Calculated properties

| crystal | space group | system | measured | functional | remark | result |
|---|---|---|---|---|---|---|
| ordered Sn0.25Ge0.625Si0.125 | R3m | - | - | optB88-vdW | - | electronic DOS in a window of about ±0.2 eV centered on the Fermi energy 0.134 states/eV per atom |
| Pt2CuZn5 | I4/mmm | - | - | r2SCAN+rVV10 | - | electronic DOS in a window of about ±0.2 eV centered on the Fermi energy 0.296 states/eV per atom |
| Ca2PdAu | Fm-3m | - | - | GGA-PBEsol | - | electronic DOS in a window of about ±0.2 eV centered on the Fermi energy 0.474 states/eV per atom; average vF 6.689 10⁵ m/s; Hill-averaged shear modulus GH 25.68 GPa; modulus of elasticity (Hill average) 67.39 GPa; elastic stiffness constant C11 87.70 GPa; elastic stiffness constant C12 45.76 GPa |
| ThSiSe | I4/mmm | - | - | r²SCAN | - | electronic DOS in a window of about ±0.2 eV centered on the Fermi energy 0.110 states/eV per atom |
| HfCoGe | P4/nmm | - | - | AM05 | - | electronic DOS in a window of about ±0.2 eV centered on the Fermi energy 0.827 states/eV per atom |
| 1T-TaS2 | P-3m1 | - | - | HSE06+D3(BJ) | - | electronic DOS in a window of about ±0.2 eV centered on the Fermi energy 0.378 states/eV per atom; average vF 6.834 10⁵ m/s |
| AuAs | P21/m | - | - | WC | - | electronic DOS in a window of about ±0.2 eV centered on the Fermi energy 0.429 states/eV per atom; average vF 10.07 10⁵ m/s |
| SnGe3C2 | Cm | at 8 GPa | - | GGA-PBEsol | - | electronic DOS in a window of about ±0.2 eV centered on the Fermi energy 0.268 states/eV per atom |
| Ir5Pt | P4/mmm | - | - | GGA-PBEsol | - | electronic DOS in a window of about ±0.2 eV centered on the Fermi energy 1.002 states/eV per atom; Hill-averaged shear modulus GH 199.9 GPa; modulus of elasticity (Hill average) 507.5 GPa; elastic stiffness constant C11 666.4 GPa; elastic stiffness constant C12 185.7 GPa; elastic stiffness constant C13 256.3 GPa |
| Au2In | Fd-3m | - | - | WC | doubtful | electronic DOS in a window of about ±0.2 eV centered on the Fermi energy 0.445 states/eV per atom |
| Cu2Sb-type manganese aluminum germanide | - | biaxial ε∥ = -1%, (110) plane | unstrained MnAlGe (Cu2Sb type, P4/nmm): ordered moment = 1.7 μB (for Mn, M(I) site) | r²SCAN | - | electronic DOS in a window of about ±0.2 eV centered on the Fermi energy 0.319 states/eV per atom; spin polarisation near the Fermi level 45.73 %; largest local magnetic moment (spin contribution) 2.557 Bohr magnetons; energy difference ΔE with respect to the unstrained lattice 2.809 meV/atom; average in-plane stress (tensile positive) -3.122 GPa |
| La3CdAl3Ge2 | P-62m | - | - | GGA-PBEsol | - | electronic DOS in a window of about ±0.2 eV centered on the Fermi energy 0.375 states/eV per atom; Hill-averaged shear modulus GH 32.34 GPa; modulus of elasticity (Hill average) 84.35 GPa; elastic stiffness constant C11 93.43 GPa; elastic stiffness constant C12 58.47 GPa; elastic stiffness constant C13 54.93 GPa |
| Nb2S | P4/nmm | - | - | HSE06+D3(BJ) | - | electronic DOS in a window of about ±0.2 eV centered on the Fermi energy 0.439 states/eV per atom |
| MgRh5 | P-62m | biaxial ε∥ = -1%, (0001) plane | - | N12 | - | electronic DOS in a window of about ±0.2 eV centered on the Fermi energy 1.283 states/eV per atom; energy difference ΔE with respect to the unstrained lattice 3.818 meV/atom; average in-plane stress (tensile positive) -4.163 GPa |
| AuAg2Zn | P4/mmm | - | - | r²SCAN | - | electronic DOS in a window of about ±0.2 eV centered on the Fermi energy 0.272 states/eV per atom; average vF 11.55 10⁵ m/s; isotropically averaged Drude plasma energy 8.512 eV; in-plane Drude plasma frequency 8.513 eV; bare c-axis plasma frequency ωp,c 8.511 eV; ⟨ρλ⟩ (orientational average) 8.971 10⁻¹⁶ Ω m² |
| CrMn2Ni | Fm-3m | +3.6% biaxial strain in the (001) plane | - | PBEsol+SOC | doubtful | electronic DOS in a window of about ±0.2 eV centered on the Fermi energy 1.072 states/eV per atom; largest local magnetic moment (spin contribution) 2.568 Bohr magnetons; largest magnitude of the atomic orbital moment μL 0.043 Bohr magnetons |